We ran transition-state theory on rev-vdW-DF2//r²SCAN+rVV10 on the reaction RuO4 → RuO3* + O* at a full inhibitor layer of butanoic acid (bound by nPrCOOH → C4H7O2* + ½ H2; 6.3 per nm²) on bare ruthenium(0001) (1.57 nm² cell, gas at 10 Pa) (remark: not checked against measurements; from a constrained structure, not a true saddle; the adsorbed precursor is ionized, so this holds only at about one per cell; the inhibitors move aside, over an unknown barrier; the rate leaves out the wait in a deeper state, so may be far too fast; the top may be a constrained point on the way into the layer; with estimated vibrations) and found that its log10 of the net rate per site in s⁻¹ at 150 °C, for this reaction in the absence of competing ones is -23.7, its log10 of the net rate per site in s⁻¹ at 250 °C, for this reaction in the absence of competing ones is -19.1 and its log10 of the net rate per site in s⁻¹ at 350 °C, for this reaction in the absence of competing ones is -15.9.